Calculated properties

orthorhombic ordered In0.25Al0.25Ga0.5As [Amm2]; mBEEF; ΔE_mix vs. Amm2 InAl3As4 and Amm2 InGa3As4 3.095 meV/atom
CdAs2 [I4122], -1.5% uniaxial strain along [110]; PET-OMat-S (machine-learned potential); V/N 26.4 Å³/atom